First-principles data

LAK on r2SCAN geometries gives an O atom (bonded to 2 In and 1 Ga; 2.82 Å from the defect) at an O vacancy holding one H (charge -1; as H on metal; the missing O was bonded to 2 In and 1 Ga; nearest metals Ga at 1.6 Å, In at 2.3 Å, Ga at 3.3 Å, In at 3.6 Å and In at 3.7 Å) in amorphous InGaZnO4 of low density (4.75 g/cm³) (remark: such values missed their lab check; a learned potential made the glass; metals trap two of the electrons, and in HSE06 such forms are almost never as stable as charge +1) a ¹⁷O quadrupolar coupling constant C_Q of 4.70 MHz.